| formula | symmetry | system | method | remark | result |
|---|---|---|---|---|---|
| hydrogenated amorphous silicon, with 10% H (modelled as H12Si108) | - | reaction Si-Si + NH3 → Si-NH2 + H-Si of one molecule with one Si-Si bond, at one 2.49 Å bond picked for a low transition state, with the attacked Si bonded to 4 Si, and the leaving Si to 4 Si at angles of 82°, 111° and 132° to the bond | PBE0-D3(BJ) on r2SCAN+rVV10 geometries | barely checked against measurements; a learned potential made the glass; some cells of the glass have a lower form; probably about 0.2 eV too low, to judge by coupled cluster on molecules; the highest of 2 saddles | barrier height ΔE‡ relative to the infinitely separated molecule and glass 0.47 eV |
| Ag_i in amorphous TaN | - | relaxed from the largest voids, site-averaged | r2SCAN meta-GGA | this method missed its lab check; a learned potential made the glass; the glass settled further at some sites; single hops understate the barrier to diffusion | minimum single-hop barrier 2.92 eV; solution energy at the transition state of the lowest-barrier hop (bulk Ag reference) 4.57 eV |
| TiO2(001) (anatase, hydroxylated, terminal OH at 4.7 nm⁻²) | - | C atom (in C4H12N, which has no bond to the surface; bonded to 2 H and 2 C; one of 2 alike) of reacted BuNH2 (turned into C4H12N (with H from the slab, with no bond to the surface)), adsorbate coverage of 0.78 per nm² | r2SCAN ΔSCF on r2SCAN+rVV10 geometries | the real surface's full reconstruction is left out; other products may be lower | C 1s XPS peak position on a binding-energy scale zeroed at the adsorbate-free surface's vacuum level and calibrated with one measured line 290.61 eV |
| the reaction CH2CHCCH* + O* → CHCHCCH* + OH* on Ir(211) | - | - | optB88-vdW//rev-vdW-DF2 | the same calculation in rev-vdW-DF2 missed its lab check | activation energy Ea (reference: reactants adsorbed separately) 1.52 eV |
| organosilicate glass (SiCOH) with CH2 as a quarter of its bridges (modelled as Si32C16O48H32) | - | one CH4 molecule, at one cell's lowest site, centred 2.9 Å from the nearest atom of the undisturbed glass, closest contact H to H 2.57 Å | PBE0-D3(BJ) on r2SCAN+rVV10 geometries | not checked against measurements; the glass is a bond-switching model | incorporation energy E_inc (free-gas reference, negative means bound) -0.35 eV |
| low-density a-InGaZnO4 model with ρ = 4.75 g·cm⁻³ | - | O atom (neighbours Ga at 1.79 Å (which has 4 O), In at 2.09 Å (5 O), In at 2.21 Å (4 O); 2.82 Å from the defect) at an O vacancy (charge 0; the missing O was bonded to 1 In, 1 Ga and 1 Zn; nearest metals In at 1.5 Å, Zn at 1.7 Å, Ga at 2.7 Å, Zn at 2.9 Å and Zn at 3.5 Å), spectrum broadened by 1 eV, photon energies calibrated using the experimental ZnO peak | LAK with a full core hole on r2SCAN geometries | not checked against measurements; a learned potential made the glass; includes a lasting rearrangement of the glass | O K-edge absorption intensity at the top of peak 1 of 3 (as a cross section) 0.88 Mb; X-ray absorption cross-section σ at the 2nd of 3 O K-edge peaks 0.83 Mb; O K-edge XANES intensity at the top of peak 3 of 3 (as a cross section) 0.52 Mb |
| a rearranged form of bare β-Ga2O3(010), after replacing 10.2 O per nm² by 2 F each | - | 1.37 nm² cell | r2SCAN+rVV10 | a rebuilt layer, which a real surface needn't reach; from a provisional projection | back-bond strength as mean ICOHP before modification, Ga–O bonds that stay intact at surface Ga bonding to 4 added F -4.60 eV; final-state average ICOHP of the unbroken back bonds to O of surface Ga atoms having 4 added F neighbors -4.90 eV |
| the aqueous equilibrium [Cu(OH)(H2O)5]⁺ ⇌ [Cu(OH)2(H2O)3] + H2O + H⁺ | - | - | ωB97M-V/SMD//B3LYP-D4 with 12 explicit outer waters | this method missed its lab check; the method's mean absolute error on like measurements is 1.6 log units | dissociation constant (pKa, 25 °C) 8.7; ΔrG° at 25 °C 49.5 kJ mol⁻¹ |
| 4H-SiC | P63mc | Ga on Si's site, 4H polytype, charge 0, spin 1/2, on the hexagonal site of Si, about C1 symmetry, nucleus: Si with 4 C at 1.87 to 1.90 Å, 4.86 Å from the atom with the most spin | r2SCAN on HSE06 geometries | - | net unpaired spin inside the atomic Voronoi polyhedron 0.007 electrons |
| amorphous Al2O3 surface bearing 7.2 OH groups per nm² | - | reaction SiMe(NMe2)3 → SiMe(NMe2)2* + NMe2* (SiMe(NMe2)3 = tris(dimethylamino)(methyl)silane), 1.11 nm² supercell | HSE06-D3(BJ)//r2SCAN+rVV10 | r2SCAN+rVV10 missed its lab check on barriers; a lower path may exist; one patch of a glass that a learned potential made; the slab has a lower form | energy barrier with respect to the adsorbed state 1.68 eV; ΔETS (vs. separated reactants) 0.58 eV |
| substitution step from [Sb(OH)4]⁻ to [Sb(H2SiO4)(OH)2(H2O)]⁻ in water (H4SiO4 consumed, H2O released) | - | ligand, in any protonation state: silicate | r2SCAN-D4/SMD//B3LYP-D4 with 12 explicit outer waters | not checked against measurements, and ωB97M-V/SMD's mean absolute error on binding constants is 1.8 log units | log K at 25 °C 3.0 |
| complex of one oxygen vacancy and one added nitrogen atom near the boundary between an amorphous Al2O3 film and bixbyite-phase In2O3(001) | - | depth into In2O3 (bixbyite) from interface 1: 0.0 Å | HSE06 hybrid DFT | one site in one model | net magnetic moment (spin only) in charge state +3 2 Bohr magnetons; shortest bond length of the N atom, to O, charge state +3 1.22 Å; Q(N) from IAO analysis, charge state +3 -0.21 e; highest Hirshfeld atomic spin density, on O, q = +3 0.82 Bohr magnetons |